Task: estimate the r2SCAN result for a zinc substitutional on lithium in CuAu-type BiLi (x_Zn = 12.5%) (remark: doubtful: differences from other cells or methods may come from unequal k-meshes, smearings or other settings).
Answer: density of states N(E) averaged over approximately EF ± 0.4 eV 0.334 states/eV per atom

Q: What does r2SCAN give for a bismuth substitutional on germanium in Co2LaGe2 in I4/mmm, #139 (x_Bi = 25%)?
A: The density of states N(E) averaged over approximately EF ± 0.4 eV is 0.702 states/eV per atom, the spin polarization P close to the Fermi level is -30.59 %, the total spin moment per cell is 4.532 μ_B and the highest spin moment of any atom is 1.175 μ_B.

Q: What does PW91 give for a neutral indium self-interstitial in AlInScAs3 in P3m1, #156 (cell size N_atoms = 24)?
A: The density of states N(E) averaged over approximately EF ± 0.4 eV is 0.299 states/eV per atom.

Q: What does PBEsol give for a neutral S vacancy in 1T-LiTiS2 in P-3m1 (36-atom cell)?
A: The density of states N(E) averaged over approximately EF ± 0.4 eV is 0.461 states/eV per atom.

Q: What does r2SCAN give for a lanthanum substitutional on strontium in cubic perovskite strontium ferrate(IV) in Pm-3m, #221 (x_La = 25%)?
A: The density of states N(E) averaged over approximately EF ± 0.4 eV is 0.200 states/eV per atom, the spin polarization P close to the Fermi level is 1.46 %, the total spin moment per cell is 15.85 μ_B and the highest spin moment of any atom is 3.439 μ_B.

Q: What does PBE+D3(BJ) give for a neutral tantalum-on-molybdenum antisite defect in MoTaS2Se2 in R3m, #160 (cell size N_atoms = 24)?
A: The density of states N(E) averaged over approximately EF ± 0.4 eV is 0.463 states/eV per atom.

Task: estimate the PBEsol result for fluorite-type CoSi2 in Fm-3m.
Answer: density of states N(E) averaged over approximately EF ± 0.4 eV 0.365 states/eV per atom

Q: What does rev-vdW-DF2 give for a chromium substitutional on iron in CdI2-type iron(II) iodide (on 1 of 8 sublattice sites)?
A: The density of states N(E) averaged over approximately EF ± 0.4 eV is 0.972 states/eV per atom, the spin polarization P close to the Fermi level is -18.28 %, the total spin moment per cell is 1.161 μ_B and the highest spin moment of any atom is 3.332 μ_B.

Q: What does r2SCAN give for ordered Sn0.25Si0.25Ge0.5 in R3m, #160?
A: The density of states N(E) averaged over approximately EF ± 0.4 eV is 0.056 states/eV per atom.

Q: What does GFN1-xTB (tight binding) give for a neutral silicon vacancy (next to 4 C) in Si4C3Ge in Amm2, #38 (cell size N_atoms = 48)?
A: The density of states N(E) averaged over approximately EF ± 0.4 eV is 0.233 states/eV per atom.

Q: What does PBEsol give for a neutral silicon vacancy in Ti3C2Si in P6_3/mmc, #194 (cell size N_atoms = 48)?
A: The density of states N(E) averaged over approximately EF ± 0.4 eV is 0.351 states/eV per atom.

Task: estimate the r2SCAN result for ordered Hf0.5Zr0.5C in R-3m, #166.
Answer: density of states N(E) averaged over approximately EF ± 0.4 eV 0.136 states/eV per atom

Q: What does r2SCAN give for a carbon substitutional on nitrogen (next to 1 Cr and 5 Ti) in CrTi3N4 in P4/mmm, #123 (on 1 of 16 sublattice sites)?
A: The density of states N(E) averaged over approximately EF ± 0.4 eV is 0.399 states/eV per atom, the total spin moment per cell is 0.086 μ_B and the highest spin moment of any atom is 2.696 μ_B.

Q: What does r2SCAN+SOC give for Nb13Ta2C6N9 in Cm, #8 (two widely spaced dopants)?
A: The density of states N(E) averaged over approximately EF ± 0.4 eV is 0.430 states/eV per atom.

Q: What does r2SCAN give for SRO in I4/mcm, #140?
A: The density of states N(E) averaged over approximately EF ± 0.4 eV is 0.287 states/eV per atom, the spin polarization P close to the Fermi level is -72.16 % and the highest spin moment of any atom is 1.437 μ_B.
As measured, SrRuO3 (perovskite, Pnma) has an ordered moment of 1.4 μB (for Ru, neutron diffraction).

Task: estimate the r2SCAN result for a neutral silicon vacancy (next to 4 Si and 8 Ti) in Ti3NbSi4 in Pmmm, #47 (cell size N_atoms = 32).
Answer: density of states N(E) averaged over approximately EF ± 0.4 eV 0.607 states/eV per atom

Task: estimate the SCAN result for a neutral silicon vacancy (next to 1 C) in Si7C in P-43m, #215 (cell size N_atoms = 32).
Answer: density of states N(E) averaged over approximately EF ± 0.4 eV 0.190 states/eV per atom

Q: What does PBE+D3(BJ) give for a neutral hafnium vacancy (site 1 of 3) in NbHf3S8 in P2/m, #10 (cell size N_atoms = 24)?
A: The density of states N(E) averaged over approximately EF ± 0.4 eV is 0.556 states/eV per atom.

Task: estimate the LDA result for Bi substituting for Te (site 2 of 4) in MoSTe in Pm (25% Bi).
Answer: density of states N(E) averaged over approximately EF ± 0.4 eV 0.483 states/eV per atom

Q: What does r2SCAN give for Ti5Si3 in P63/mcm?
A: The density of states N(E) averaged over approximately EF ± 0.4 eV is 0.633 states/eV per atom.

Q: What does r2SCAN give for Si4Ge3C in P3m1, #156?
A: The density of states N(E) averaged over approximately EF ± 0.4 eV is 0.102 states/eV per atom.

Q: What does PW91 give for a neutral copper vacancy (next to 10 Au and 2 Cu) in Au5Cu3 in I4/mmm, #139 (cell size N_atoms = 32)?
A: The density of states N(E) averaged over approximately EF ± 0.4 eV is 0.271 states/eV per atom.

Q: What does SCAN give for a zinc substitutional on cobalt in Heusler SnCo2Ti in Fm-3m, #225 (on 1 of 16 sublattice sites)?
A: The density of states N(E) averaged over approximately EF ± 0.4 eV is 0.224 states/eV per atom, the spin polarization P close to the Fermi level is 47.15 %, the total spin moment per cell is 15.1 μ_B and the highest spin moment of any atom is 1.302 μ_B.

Task: estimate the PBE+D3(BJ) result for N substituting for S (site 4 of 4) in TaW2MoS8 in P-6m2 (1 in 24).
Answer: density of states N(E) averaged over approximately EF ± 0.4 eV 0.188 states/eV per atom

Task: estimate the rVV10 result for a neutral tellurium vacancy (site 3 of 4) in Mo2TiWTe8 in Cm, #8 (cell size N_atoms = 24).
Answer: density of states N(E) averaged over approximately EF ± 0.4 eV 0.580 states/eV per atom

Task: estimate the r2SCAN+rVV10 result for Pb substituting for Ba in Ba2FeNbO6 in P4/mmm (1 in 6) (remark: not the ground state).
Answer: density of states N(E) averaged over approximately EF ± 0.4 eV 0.108 states/eV per atom, spin polarization P close to the Fermi level -35.86 %, total spin moment per cell 14.28 μ_B and highest spin moment of any atom 3.796 μ_B

Task: estimate the SCAN result for titanium diantimonide in I4/mcm, #140.
Answer: density of states N(E) averaged over approximately EF ± 0.4 eV 0.384 states/eV per atom

Task: estimate the rev-vdW-DF2 result for a cadmium substitutional on lithium (3-fold site) in SnCaLi in P-6m2, #187 (on 1 of 12 sublattice sites) (remark: doubtful).
Answer: density of states N(E) averaged over approximately EF ± 0.4 eV 0.341 states/eV per atom

Q: What does r2SCAN+SOC give for Al4ThC4 in I4/m, #87?
A: The density of states N(E) averaged over approximately EF ± 0.4 eV is 0.065 states/eV per atom.

Task: estimate the PBEsol result for Pd6Si2Ge in P-6, #174.
Answer: density of states N(E) averaged over approximately EF ± 0.4 eV 0.214 states/eV per atom and excess enthalpy over a mechanical mixture of P31m Pd2Ge and P31m Pd2Si -13.31 meV/atom

Task: estimate the vdW-DF-C09 result for orthorhombic zirconium ruthenium phosphide.
Answer: density of states N(E) averaged over approximately EF ± 0.4 eV 0.551 states/eV per atom

Task: estimate the r2SCAN result for La substituting for Th in ThSbTe in P4/nmm (1 in 8).
Answer: density of states N(E) averaged over approximately EF ± 0.4 eV 0.383 states/eV per atom